At the r²SCAN level, substitutional lanthanum on the gadolinium site in gadolinium monoxide (GdO) (space group F4̄3m) (1 out of 16) (remark: doubtful: it includes the strain energy of another functional's geometry) shows a substitution energy of 0.04 eV.
At the r2SCAN+D3(BJ) level, a nanosheet of Sn₂S₃Se (space group Cm) (1L) shows a hole mass (harmonic mean over directions) of 0.473 m_e.
At the SevenNet-0 (machine-learned potential) level, a neutral vacant cadmium site in cadmium sulphide (CdS) (space group I4̄m2) (S-rich chemical potentials, 32 atoms per supercell, biaxial ε_∥ = -0.5% in (001)) shows a defect formation energy of 2.31 eV.
At the GGA-PBE level, the (1 0 0) GaAl₂P₃ surface (space group I4̄m2) (7.8-Å-thick slab) shows an ionization potential of 5.64 eV.
According to GGA-PBEsol, a neutral vacant tellurium site (next to 6 Bi) in GeBi₂Sb₂Te₇ (space group P3̄m1) (36-atom simulation cell) has a calculated gap between filled and empty levels of 0.025 eV.
According to r²SCAN, ZrW₂ (space group Fd3̄m) has a density of states within about 0.4 eV of the Fermi level of 0.444 states/eV per atom.
At the GGA-PBEsol level, a (101̄1)-oriented surface of iron(III) oxide (Fe₂O₃) (space group R3̄c) (5.8-Å-thick slab) shows a work function of 5.24 eV. Experimentally, Fe2O3 (γ, spinel type, Fd-3m) has a work function of 3.9 eV.
At the rev-vdW-DF2 level, the (0001) β-silicon nitride surface (4.4-Å-thick slab) (remark: doubtful: it includes the strain energy of another functional's geometry) shows a surface energy of 3.12 J/m². When Si3N4 (phase not stated) is measured, the mean surface energy is 1.8 J/m² (clean powder).
According to DFT-LDA, substitutional mercury on the boron site in zinc-blende boron phosphide (1 out of 27) has a calculated widest gap near the Fermi level of 0.531 eV and a calculated gap between filled and empty levels of 0.000 eV. Experiment gives undoped BP (F-43m) a band gap of 2.0 eV (298 K).
According to GGA-PBE, the (1 1 0) In₂TeSe surface (space group P4/mmm) (15.3-Å-thick slab) has a surface energy of 0.17 J/m².
At the GGA-PBE level, the (0 1 0) ZrTiNbN₃ surface (space group Imm2) (8.9-Å-thick slab) shows a mean distance to the nearest neighbour of 2.142 Å, a distance between the film's outermost nuclei of 6.839 Å and a shortest distance between two atoms of 2.084 Å.
According to GGA-PBE, the (110) surface of chalcopyrite CuInSe2 (space group I-42d) (8.2 Å film) (remark: doubtful: it includes the strain energy of another functional's geometry) has a surface energy of 0.31 J/m².
At the PBE+D3(BJ) level, Hf3SnSe8 (space group P-3m1) shows a density of states within about 0.4 eV of the Fermi level of 0.177 states/eV per atom, a shear modulus (Hill average) of 19.68 GPa, a Young's modulus (Hill average) of 49.73 GPa, an elastic constant C11 of 97.74 GPa, an elastic constant C12 of 27.55 GPa and an elastic constant C13 of 15.75 GPa.
At the GGA-PBEsol level, Pd4TeSe7 (space group R3) shows an energy of formation of -0.30 eV per atom.
At the GGA-PBE level, substitutional niobium on the molybdenum site (site 2 of 2) in a sheet of WMo₂ReS₈ (16.7% Nb doping) shows a height between the outermost atoms of 3.225 Å, a mean distance from the doped site to its 6 nearest neighbours of 2.455 Å and a change in area per atom of -1.480 %.
According to SevenNet-0 (machine-learned potential), CdZnSnO₄ (space group Imma) has a volume of 13.4 Å³ per atom.